First-principles data

| Compound | Space group | Case | Theory | Remark | Result | experiment |
|---|---|---|---|---|---|---|
| Ti4PtPd3Si8 | Pm | +3.6% shear, axes [010] and [001] | LDA | - | DOS within ~0.4 eV of E_F 0.490 states/eV per atom | - |
| Al3B5N8 | Pmm2 | - | rev-vdW-DF2 | - | formation energy -0.97 eV per atom | - |
| HfO2 | P42/nmc | - | PBEsol | - | theoretical E_g 4.64 eV | HfO2 (phase not stated): band gap = 5.68 eV (approximate value) |
| CuAl | R-3m | - | r2SCAN | - | DOS within ~0.2 eV of E_F 0.328 states/eV per atom; Fermi-surface average of v_F 8.913 10⁵ m/s; Voigt–Reuss–Hill shear modulus 49.66 GPa; Young's modulus (Voigt–Reuss–Hill average) 131.4 GPa; elastic tensor component C11 173.9 GPa; elastic tensor component C12 109.1 GPa | CuAl (body-centred orthorhombic): Young's modulus = 138 GPa |
| 3C-silver | - | - | LDA | - | bulk modulus K 135 GPa | bulk modulus = 103.6 GPa (single crystal, from (C11+2C12)/3, ultrasonic) |
| α-AlF3 | R-3c | - | GW (G0W0 from PBE) | - | theoretical E_g (direct) 12.54 eV | band gap = 11.0 eV (approximate value) |
| calcium fluoride (CaF2) | P4_2/mnm | - | PBE+D3(BJ) | - | total-energy difference E − E_Pnma 63.95 meV atom⁻¹ | - |
| LiNbSe3 | R-3c | P = 16 GPa | PBEsol | doubtful | DOS within ~0.2 eV of E_F 0.160 states/eV per atom | - |